Computed values

Task: estimate the r2SCAN meta-GGA result for a sheet of Al2TeSe.
Answer: a 3.928 angstrom, average nearest-neighbor distance 2.553 angstrom, height difference Δz between the highest and lowest atoms 4.968 angstrom and average distance d_avg from Se to the 3 nearest atoms 2.503 angstrom

Q: What does DFT (PBEsol) give for SnGeTe2 (Pm)?
A: The a is 4.326 angstrom, the b-axis length is 12.93 angstrom and the length of lattice vector c is 6.170 angstrom.

Task: estimate the DFT (PBE) result for ordered Sc₀.₅Al₀.₅N (R3̄m).
Answer: a 3.057 angstrom, length of lattice vector c 14.82 angstrom, ρ_calc 4.149 g/cc, average nearest-neighbor distance 2.128 angstrom and average distance d_avg from Sc to the 6 nearest atoms 2.212 angstrom

Q: What does DFT (PBE) give for NbRu₂Al (P4/mmm)?
A: The a is 3.114 angstrom and the length of lattice vector c is 6.099 angstrom.

Task: estimate the DFT (PBE) result for ordered Si₀.₅Ge₀.₅ (I4̄m2).
Answer: a 3.970 angstrom and length of lattice vector c 28.04 angstrom

Task: estimate the DFT (PBE) result for LiNbO3-type ZnGeO₃ (R3c).
Answer: a 5.091 angstrom, length of lattice vector c 13.26 angstrom, ρ_calc 6.224 g/cc, average nearest-neighbor distance 1.918 angstrom and closest atom–atom distance 1.897 angstrom

Task: estimate the r2SCAN meta-GGA result for Pb₂ZrTiO₆ (P4mm).
Answer: a 5.658 angstrom, length of lattice vector c 4.301 angstrom, ρ_calc 7.833 g/cc, average nearest-neighbor distance 2.043 angstrom and average distance d_avg from Pb to the 4 nearest atoms 2.527 angstrom

Q: What does r2SCAN meta-GGA give for a substitutional Hg impurity at the P site in a sheet of MgP₂SnS₆ (1/6 substitution)?
A: The a is 6.352 angstrom, the height difference Δz between the highest and lowest atoms is 3.383 angstrom, the average distance from the dopant site to its 4 nearest neighbors is 2.502 angstrom and the per-atom area change ΔA/A_0 is -0.262 %.

Q: What does r2SCAN meta-GGA give for Si substituting for As in In2PAs (Pmn21) (1 in 8)?
A: The a is 4.218 angstrom, the b-axis length is 7.359 angstrom, the length of lattice vector c is 6.958 angstrom, the average distance from the dopant site to its 4 nearest neighbors is 2.560 angstrom and the relative change in volume per atom is -0.196 %.

Q: What does r2SCAN+D3(BJ) give for a substitutional Br impurity at the S site in Janus SnSSe (P3m1) (1/9 substitution)?
A: The a is 3.763 angstrom, the length of lattice vector c is 6.202 angstrom, the average distance from the dopant site to its 3 nearest neighbors is 2.897 angstrom and the relative change in volume per atom is 2.958 %.

Q: What does DFT (PBEsol) give for a substitutional Zr impurity at the Sc site in rock-salt ScP (doped with 25% zirconium)?
A: The a is 5.244 angstrom, the average distance from the dopant site to its 6 nearest neighbors is 2.622 angstrom and the relative change in volume per atom is -0.559 %.

Q: What does DFT (PBEsol) give for HgCdZn2S4 (P3m1)?
A: The a is 3.940 angstrom and the length of lattice vector c is 13.09 angstrom.

Task: estimate the DFT (PBEsol) result for a substitutional B impurity at the C site (next to 4 Ta and 2 Zr) in ZrTa₃C₄ (Pm3̄m) (1/16 substitution).
Answer: a 4.497 angstrom, average distance from the dopant site to its 6 nearest neighbors 2.263 angstrom and relative change in volume per atom 0.512 %

Task: estimate the DFT (PBE) result for a substitutional Ti impurity at the Zr site in Hf₂ZrN₂ (R3̄m) (doped with 14.3% titanium).
Answer: a 3.230 angstrom, length of lattice vector c 23.31 angstrom, average distance from the dopant site to its 6 nearest neighbors 2.250 angstrom and relative change in volume per atom -0.968 %

Q: What does PBE+D3(BJ) give for Sn5ZnO6 (Pmm2)?
A: The a is 3.826 angstrom, the b-axis length is 11.61 angstrom, the length of lattice vector c is 4.713 angstrom, the ρ_calc is 5.986 g/cc, the average nearest-neighbor distance is 2.159 angstrom and the avg. interlayer spacing is 4.713 angstrom.

Q: What does r2SCAN meta-GGA give for Ga3AlSb4 (P3m1)?
A: The a is 4.335 angstrom and the length of lattice vector c is 14.28 angstrom.

Task: estimate the rev-vdW-DF2 result for a substitutional I impurity at the Te site (next to 3 Mo) in TiMoTe₄ (P6̄m2) (1/16 substitution).
Answer: a 3.635 angstrom, length of lattice vector c 13.82 angstrom, average distance from the dopant site to its 3 nearest neighbors 2.768 angstrom and relative change in volume per atom 0.218 %

Task: estimate the r2SCAN meta-GGA result for a substitutional Zn impurity at the Ga site in Ag₂Ga₂TeSe₃ (Fmm2) (1/8 substitution).
Answer: a 7.895 angstrom, b-axis length 8.233 angstrom, length of lattice vector c 12.83 angstrom, average distance from the dopant site to its 4 nearest neighbors 2.505 angstrom and relative change in volume per atom -0.503 %

Task: estimate the DFT (PBE) result for V substituting for Ti in TiO2 (Pnma) (1 in 8).
Answer: a 5.931 angstrom, b-axis length 3.745 angstrom, length of lattice vector c 9.109 angstrom, average distance from the dopant site to its 5 nearest neighbors 1.879 angstrom and relative change in volume per atom -1.217 %

Task: estimate the r2SCAN meta-GGA result for spinel CdCr₂O₄.
Answer: a 8.637 angstrom
Experiment gives it a = 8.6 Å (H1_1 (spinel type), diffraction).

Task: estimate the r2SCAN meta-GGA result for a substitutional Zr impurity at the Bi site in K₂BiNbO₆ (Fm3̄m) (1/4 substitution).
Answer: a 8.164 angstrom, average distance from the dopant site to its 6 nearest neighbors 2.106 angstrom and relative change in volume per atom 0.200 %

Task: estimate the r2SCAN meta-GGA result for HfNbC₂ (R3̄m).
Answer: a 3.214 angstrom and length of lattice vector c 15.81 angstrom

Q: What does PBE+D3(BJ) give for a substitutional As impurity at the Se site (site 1 of 2) in InGa₃Te₂Se₂ (P3m1) (doped with 12.5% arsenic)?
A: The a is 4.000 angstrom, the length of lattice vector c is 16.03 angstrom, the average distance from the dopant site to its 3 nearest neighbors is 2.480 angstrom and the relative change in volume per atom is -1.387 %.

Q: What does DFT (PBE) give for WGeSi (I4mm)?
A: The a is 3.286 angstrom, the length of lattice vector c is 8.081 angstrom, the ρ_calc is 10.83 g/cc, the average nearest-neighbor distance is 2.647 angstrom and the closest atom–atom distance is 2.645 angstrom.